Simulation summary

compound; symmetry; system; theory; remark; result
free-standing 4-cation-layer (0001) slab of hexagonal P-3m1 La₂O₃; -; indexed on a 3.9 × 3.9 × 6.1 Å cell, 2×2 supercell, 1 O per face each replaced by 2 Cl, per 53 Å² cell; HSE06 on r2SCAN+rVV10 geometries; "not checked against measurements; the film left that phase as it relaxed, and what it became depends on the search; the k-mesh can miss a band edge"; "VBM depth below the mean vacuum level of the two faces 7.33 eV; electron affinity averaged over both surfaces 2.51 eV; calculated energy band gap (counting any surface states) 4.82 eV"
Ru; P6₃/mmc; randomly distributed substitutional Sb on Ru sites, concentration of 12.0 per 100 host sites, no thermal vibrations, isotropic average; PBEsol + Kubo-Greenwood; -; "residual resistivity ρ_0 92.1 μΩ·cm; residual resistivity per unit defect concentration 7.7 μΩ cm per % of sites"